Calculated properties

Task: estimate the DFT (r2SCAN) result for Y6SbP2S3 in C2/m.
Answer: formation energy -2.0 eV per atom

Task: estimate the DFT (LDA) result for Ta3Nb3S8 in Pm (remark: doubtful: it includes the strain energy of another functional's geometry).
Answer: formation energy -1.3 eV per atom

Task: estimate the DFT (PBEsol) result for Am4As3P in Pm-3m.
Answer: formation energy -1.2 eV per atom

Task: estimate the DFT (PBEsol) result for PtTe in P63/mmc.
Answer: formation energy -0.2 eV per atom

Q: What does PET-OMat-S (machine-learned potential) give for Hf4Ti3C3N4 in R3m?
A: The formation energy is -1.4 eV per atom.

Q: What does DFT (LDA) give for ScIn3Ti2Zn2N2 in Fmmm (remark: doubtful: it includes the strain energy of another functional's geometry)?
A: The formation energy is -0.4 eV per atom.

Task: estimate the DFT (r2SCAN) result for Rb2VCl4Br2 in I4/mmm.
Answer: formation energy -1.8 eV per atom

Q: What does vdW-DF3-opt2 give for B3AlNAsP2 in Pm (remark: doubtful: it includes the strain energy of another functional's geometry)?
A: The formation energy is -0.4 eV per atom.

Q: What does mBEEF give for CeFe2P2 in I4/mmm (remark: doubtful: it includes the strain energy of another functional's geometry)?
A: The formation energy is -0.9 eV per atom.

Task: estimate the PET-OMat-S (machine-learned potential) result for Sc3VRu4 in P4/mmm.
Answer: formation energy -0.5 eV per atom

Q: What does SevenNet-0 (machine-learned potential) give for MnPd8 in I4/mmm?
A: The formation energy is -0.1 eV per atom.

Task: estimate the DFT (r2SCAN) result for Sr3IrO6 in C2/m (remark: doubtful: two programs disagree under PBEsol).
Answer: formation energy -2.3 eV per atom

Task: estimate the PET-OMat-S (machine-learned potential) result for Ca4CuNi3Si8 in C2/m.
Answer: formation energy -0.5 eV per atom

Q: What does DFT (PBEsol) give for ZrCrB in P4/nmm?
A: The formation energy is -0.5 eV per atom.

Task: estimate the AM05 result for Ba2ZnIn in Fm-3m (remark: doubtful: it includes the strain energy of another functional's geometry).
Answer: formation energy -0.2 eV per atom

Q: What does PET-OMat-S (machine-learned potential) give for Nb2Ru3Al in P4/mmm?
A: The formation energy is -0.4 eV per atom.